orthorhombic Ag$_2$SiSe$_3$(010) surface (space group #36), t$_{film}$ = 10.8 Å / DFT (PBEsol) / calculated band gap: 0.96 eV